{"formula": "zinc-blende ZnSe", "sg": "F-43m", "case": "Sb on Zn's site", "xc": "HSE06", "emission bandwidth at 300 K for hole capture by a center of charge 0 [eV]": 0.39}
{"formula": "hexagonal germanium dioxide", "case": "Al on the Ge site (AlGe)", "xc": "DD-RSH-CAM", "remark": "this method missed its lab check on levels", "PL band width W(300 K) for electron capture by the 0 state [eV]": 0.87}
{"formula": "LiNbO3-type lithium tantalate", "case": "Ru at an interstitial site (Ruᵢ)", "xc": "DD-RSH-CAM", "remark": "a lower state may be missing; this method missed its lab check on levels", "emission bandwidth at 300 K for hole capture by a center of charge +2 [eV]": 0.73}
{"formula": "wurtzite AlN", "sg": "P63mc", "case": "Ti on Al's site", "xc": "DD-RSH-CAM", "remark": "this method missed its lab check on levels", "emission bandwidth at 300 K for hole capture by a center of charge 0 [eV]": 0.68}
{"formula": "hexagonal molybdenum ditelluride", "case": "Cl on the Te site (ClTe)", "xc": "HSE06", "remark": "a less sure level; a lower state may be missing; this method missed its lab check on levels", "emission bandwidth at 300 K for hole capture by a center of charge 0 [eV]": 0.29}
{"formula": "B-tantalum pentoxide", "case": "Re on the Ta site (ReTa)", "xc": "HSE06", "emission bandwidth at 300 K for hole capture by a center of charge +1 [eV]": 0.72}
{"formula": "alpha-alumina", "case": "As on the O site (AsO)", "xc": "DD-RSH-CAM", "remark": "this method missed its lab check on levels", "emission bandwidth at 300 K for hole capture by a center of charge -1 [eV]": 0.77}
{"formula": "ordered GeSe₀.₇₅S₀.₂₅", "sg": "P-1", "case": "Zr on the Ge site (ZrGe), ordered alloy, Wyckoff position 2i with 1 S and 2 Se neighbors at an average distance of 2.53 Å", "xc": "DD-RSH-CAM", "remark": "a lower state may be missing", "PL band width W(300 K) for electron capture by the +2 state [eV]": 0.24}
{"formula": "zincblende gallium antimonide", "sg": "F-43m", "case": "Mo at an interstitial site (Moᵢ)", "xc": "HSE06", "remark": "an unsure finite-size correction; a lower state may be missing; this method missed its lab check on levels", "PL band width W(300 K) for electron capture by the +1 state [eV]": 0.17}
{"formula": "HfO₂ (hafnium oxide)", "sg": "Pca2₁", "case": "Ce on the Hf site (CeHf)", "xc": "DD-RSH-CAM", "remark": "not checked against measurements", "emission bandwidth at 300 K for hole capture by a center of charge -1 [eV]": 0.73}
{"formula": "rutile (titanium dioxide)", "case": "In on the Ti site (InTi)", "xc": "HSE06", "remark": "a lower state may be missing; a charge may not be stable; not checked against measurements", "PL band width W(300 K) for electron capture by the 0 state [eV]": 0.70}
{"formula": "tetragonal lead titanate", "case": "Ni on the Pb site (NiPb)", "xc": "HSE06", "remark": "this method missed its lab check on levels", "emission bandwidth at 300 K for hole capture by a center of charge -1 [eV]": 0.74}
{"formula": "ordered Ge₀.₂₅Si₀.₇₅", "sg": "P-4m2", "case": "Pd on the Si site (PdSi), ordered alloy, 1c site with 4 Si nearest neighbors at an average distance of 2.36 Å", "xc": "DD-RSH-CAM", "remark": "this method missed its lab check on levels", "emission bandwidth at 300 K for hole capture by a center of charge -1 [eV]": 0.21}
{"formula": "2H-MoSe2", "sg": "P63/mmc", "case": "interstitial P", "xc": "HSE06", "remark": "a lower state may be missing; this method missed its lab check on levels", "PL band width W(300 K) for electron capture by the 0 state [eV]": 0.17}
{"formula": "YAl₃N₄", "sg": "Cm", "case": "La on the Y site (LaY), atomically ordered alloy", "xc": "DD-RSH-CAM", "PL band width W(300 K) for electron capture by the +1 state [eV]": 0.58}
{"formula": "3C-silicon carbide", "case": "Ni at an interstitial site (Niᵢ)", "xc": "DD-RSH-CAM", "remark": "a lower state may be missing; this method missed its lab check on levels", "emission bandwidth at 300 K for hole capture by a center of charge 0 [eV]": 0.49}
{"formula": "ordered Ga₀.₁₂₅Al₀.₈₇₅N", "sg": "Cm", "case": "W on the Al site (WAl), ordered compound, not a random alloy, Wyckoff site 4b, 4 × N at d_avg = 1.89 Å", "xc": "DD-RSH-CAM", "PL band width W(300 K) for electron capture by the +2 state [eV]": 0.66}
{"formula": "magnesium aluminate spinel", "sg": "Fd-3m", "case": "As on the O site (AsO)", "xc": "HSE06", "remark": "not checked against measurements", "emission bandwidth at 300 K for hole capture by a center of charge -1 [eV]": 0.74}
{"formula": "zincblende indium phosphide", "case": "Sb on the In site (SbIn)", "xc": "DD-RSH-CAM", "emission bandwidth at 300 K for hole capture by a center of charge +1 [eV]": 0.31}
{"formula": "C (carbon)", "sg": "Fd-3m", "case": "Zr at a substitutional site (ZrC)", "xc": "DD-RSH-CAM", "PL band width W(300 K) for electron capture by the +1 state [eV]": 0.44}
{"formula": "ZnInGaO₄ (indium gallium zinc oxide)", "sg": "R3m", "case": "Na on the Zn site (NaZn)", "xc": "DD-RSH-CAM", "remark": "a lower state may be missing; this method missed its lab check on levels", "PL band width W(300 K) for electron capture by the 0 state [eV]": 0.69}
{"formula": "h-BN", "sg": "P63/mmc", "case": "interstitial P", "xc": "HSE06", "remark": "a lower state may be missing; this method missed its lab check on levels", "emission bandwidth at 300 K for hole capture by a center of charge -1 [eV]": 0.64}
{"formula": "alpha-aluminum fluoride", "case": "Cl on the F site (ClF)", "xc": "HSE06", "PL band width W(300 K) for electron capture by the +1 state [eV]": 0.85}
{"formula": "tetragonal rutile tin dioxide", "case": "Nb on the Sn site (NbSn)", "xc": "DD-RSH-CAM", "remark": "this method missed its lab check on levels", "emission bandwidth at 300 K for hole capture by a center of charge 0 [eV]": 0.67}